First-principles data

MS0 run on Y₄SbAsSe₂ (P2/m), Ge replacing Sb (Ge_Sb), sublattice concentration 1/4 (remark: doubtful: it includes the strain energy of another functional's geometry) finished: substitution energy = -0.13 eV
PBEsol run on Sn6Te5 (C2/m) finished: density of states within about 0.4 eV of the Fermi level = 0.389 states/eV per atom